Computed values

Q: What does DFT-PBE give for Hf2ZrTiO8 [P-42m]?
A: The lattice parameter a is 5.079 angstrom, the length of lattice vector c is 5.092 angstrom, the density ρ is 7.890 g/cm3, the mean nearest-neighbor separation is 2.005 angstrom, the shortest O–neighbor distance in the first coordination shell is 1.870 angstrom and the longest O–neighbour distance in the first coordination sphere is 2.119 angstrom.